First-principles data

monoclinic BaYF5 in C2/c, H_F center (2-fold site), substitution level 1/20; DFT (PBEsol); computed widest band gap in the vicinity of the Fermi level 5.123 eV; computed HOMO-LUMO gap 5.123 eV
monoclinic Ca3Ag2Al9 in C2/m, Sn_Al center (8-fold site), substitution level 1/18; r2SCAN+SOC (remark: doubtful: it includes the strain energy of another functional's geometry); energy of substitution 0.08 eV
K2VBr6, (111) slab, thickness ≈ 12 Å, indices referred to the ordered cell, Ag substituted for the outermost K; HSE12s; net magnetization 0.11 μB per atom
rhombohedral Fe6Co in R-3m, neutral v_Fe center (next to 3 Co and 5 Fe), supercell size: 28 atoms; hybrid DFT (HSE06); density of states within about 0.4 eV of the Fermi energy 0.406 states/eV per atom; electron spin polarization in an energy window around EF -48.41 %; total magnetization of the cell 71.56 μ_B; highest spin magnetic moment among all atomic sites 3.089 μ_B
monoclinic Sc8Ag3AuHg2Al2 in Cm; DFT (PBEsol); density of states within about 0.4 eV of the Fermi energy 0.889 states/eV per atom; maximum zone-centre vibrational frequency of the computational cell 291.3 1/cm; ΔE_mix vs. R-3m Sc4Ag2HgAl and R-3m Sc4Au2HgAl -1.333 meV/atom
monoclinic VSnS4 in P2/c, neutral Va_S center (next to 2 Sn and 1 V), supercell size: 24 atoms; PBEsol+DMFT; largest local d moment surviving at long times in the paramagnet 1.737 μ_B; largest unscreened (instantaneous) d-shell local moment 2.266 μ_B
orthorhombic Sc5Ga2Si in Fmmm, Mg_Sc center (11-fold site), substitution level 1/20; DFT (PBEsol); density of states within about 0.4 eV of the Fermi energy 1.043 states/eV per atom
monoclinic Cu3AuAg6 in C2; EAM (force field); V/N 15.7 Å³ per atom
cubic SrCaSn in F-43m; DFT (r2SCAN) (remark: doubtful); directionally averaged hole effective mass (harmonic mean) 0.579 mₑ
rhombohedral Pd4Co3CuO8 in R-3m; hybrid DFT (HSE06); net magnetization 0.13 μB per atom
hexagonal Ti6PtGe2 in P-62m; DFT (r2SCAN); density of states within about 0.4 eV of the Fermi energy 0.924 states/eV per atom
BeOsSi in I4mm, N substituting for Si, 1 in 9; hybrid DFT (HSE06); computed widest band gap in the vicinity of the Fermi level 0.679 eV; computed HOMO-LUMO gap 0.000 eV
Be2Cu4SiGeSe8 in Imm2; optPBE-vdW; formation energy per atom -0.35 eV/atom
FeRh3Al2 in P4/mmm, (101) surface, 5.6 Å film; hybrid DFT (HSE06); electron work function 4.14 eV
TaS2H in R3m; rev-vdW-DF2; c13 9.99 GPa; c33 45.58 GPa; c44 13.55 GPa; νH 0.235
orthorhombic Zn2CdTe3 (100) surface in Cmc21, d_slab = 13.1 Å; hybrid DFT (HSE06); EA 3.36 eV